Calculated properties

| crystal | symmetry | case | theory | work function φ [eV] |
|---|---|---|---|---|
| Pt₂Au₂Cu₃(001) surface | P1̄ | film 12.3 angstroms in thickness | DFT (PBEsol) | 5.25 |
| Pd6Cu5Ge | - | (010) film, about 13 Å thick (on the ordered crystal's own axes), with Pt for the outermost Cu | DFT-LDA | 5.79 |